La12GaSi5 (space group Immm) by r2SCAN+rVV10 => density 5.86 g/cm3, decomposition energy (negative if stable) 43 meV per atom, E_coh per atom 4.88 eV/atom, DOS(E_F) 0.79 per eV per atom